First-principles data

Compound; Symmetry; Theory; Result
monoclinic Zn₃PtY; P2₁/m; r2SCAN; formation energy from the elements -0.64 eV atom⁻¹
tetragonal RhZr₂; I4/mmm; r2SCAN; Zr–Rh nearest-neighbor distance 2.85 angstrom